When Hg4PbSeTe4 (R3m, no. 160) is calculated with optB88-vdW, the calculated band gap Eg is 0.00 eV. We ran DFT (PBEsol) on alpha-Sn (Fd-3m, no. 227) (+1.6% uniaxial strain along [001], other dimensions held) and found that its D(E) averaged from about 0.2 eV below to about 0.2 eV above EF is 0.078 states/eV per atom, its E_strain is 1.141 meV atom⁻¹ and its uniaxial stress (+ tensile, − compressive) is 0.943 GPa.